formula, system, functional, remark, result
α-cristobalite SiO2(101) with 4.9 single silanols per nm², "reaction Ru(tmm)(CO)3 → Ru(tmm)(CO)2* + CO (Ru(tmm)(CO)3 = tricarbonyl(trimethylenemethane)ruthenium), 1.63 nm² cell, gas at 10 Pa", transition-state theory on ωB97M-V//r2SCAN+rVV10, r2SCAN+rVV10 missed its lab check on sticking probabilities; a lower path may exist, "log10 of the net rate per site in s⁻¹, ignoring competing reactions (150 °C) -12.9; log10 of the net rate per site in s⁻¹, ignoring competing reactions (250 °C) -10.4; log10 of the net rate per site in s⁻¹, ignoring competing reactions (350 °C) -8.7; log10 of the net rate per site in s⁻¹, ignoring competing reactions (450 °C) -7.5"
bare TiN(100), "reaction [CH3O3S]* + Ru(EtCp)2 → EtCp* + [CH3O3S]Ru(EtCp)* (Ru(EtCp)2 = bis(ethylcyclopentadienyl)ruthenium) at a full inhibitor layer of methanesulfonic acid (bound by MeSO3H → CH3SO3* + ½ H2; 5.6 per nm²), less one molecule per cell,, 1.78 nm² cell, gas at 10 Pa", transition-state theory on r2SCAN+rVV10, "not checked against measurements; a lower path may exist; from a constrained structure, not a true saddle; the final products' energy is unknown; with estimated vibrations", "log10 of the net rate per site in s⁻¹, ignoring competing reactions (150 °C) -76.5; log10 of the net rate per site in s⁻¹, ignoring competing reactions (250 °C) -62.0; log10 of the net rate per site in s⁻¹, ignoring competing reactions (350 °C) -52.2"
pristine Ru(0001), "reaction Ru(tmm)(CO)3 → C7H5O3Ru* + H* (by C-H scission; Ru(tmm)(CO)3 = tricarbonyl(trimethylenemethane)ruthenium) at a full inhibitor layer of 1-hexene (bound by BuCHCH2 → C6H11* + ½ H2; 4.4 per nm²), A = 1.57 nm², P = 10 Pa", transition-state theory on optB88-vdW//r2SCAN+rVV10, "not checked against measurements; an unconfirmed saddle; assumes that the H is carried off; the inhibitors move aside, over an unknown barrier; with estimated vibrations", "log10 of the net rate per site in s⁻¹, ignoring competing reactions (150 °C) -19.5; log10 of the net rate per site in s⁻¹, ignoring competing reactions (250 °C) -16.0; log10 of the net rate per site in s⁻¹, ignoring competing reactions (350 °C) -13.6"
OH-terminated amorphous HfO2 (6.7 OH nm⁻²), "reaction GaCl3 → GaCl2* + Cl* at a full inhibitor layer of (dimethylamino)trimethylsilane (bound by SiMe3(NMe2) + H* → SiC3H9* + C2H7N; 2.5 per nm²), A = 1.19 nm², P = 10 Pa", transition-state theory on rev-vdW-DF2//r2SCAN+rVV10, "not checked against measurements; one patch of a glass that a learned potential made; the product can fall back, so it assumes a further step that takes 1 s; with estimated vibrations", "log10 of the net rate per site in s⁻¹, ignoring competing reactions (150 °C) -15.5; log10 of the net rate per site in s⁻¹, ignoring competing reactions (250 °C) -12.6; log10 of the net rate per site in s⁻¹, ignoring competing reactions (350 °C) -12.3"
"W(110), with half a layer of O in threefold hollows (2×1)", "reaction C4H9S* → C4H8 + S* + H* at a full inhibitor layer of butanethiol (bound by BuSH → C4H9S* + ½ H2; 5.3 per nm²), 1.70 nm² cell", transition-state theory on optB88-vdW//r2SCAN+rVV10, r2SCAN+rVV10 missed its lab check on layers' densities and losses; a higher saddle may lie on the way; the loss may only thin the layer; with estimated vibrations, "log10 of the net rate per site in s⁻¹, ignoring competing reactions (150 °C) -6.3; log10 of the net rate per site in s⁻¹, ignoring competing reactions (250 °C) -2.5; log10 of the net rate per site in s⁻¹, ignoring competing reactions (350 °C) 0.1; log10 of the net rate per site in s⁻¹, ignoring competing reactions (450 °C) 2.0"
pristine Cu(111), "reaction RuCpEt(CO)2 → Ru(C5H5)(CO)2* + Et* (RuCpEt(CO)2 = dicarbonyl(cyclopentadienyl)(ethyl)ruthenium), A = 0.88 nm², P = 10 Pa", transition-state theory on optB88-vdW//r2SCAN+rVV10, "r2SCAN+rVV10 missed its lab check on sticking probabilities; a lower path may exist; the product can fall back, so it assumes a further step that takes 1 s; the saddle may be that of another motion", "log10 of the net rate per site in s⁻¹, ignoring competing reactions (150 °C) -2.4; log10 of the net rate per site in s⁻¹, ignoring competing reactions (250 °C) -2.4; log10 of the net rate per site in s⁻¹, ignoring competing reactions (350 °C) -3.8; log10 of the net rate per site in s⁻¹, ignoring competing reactions (450 °C) -5.1"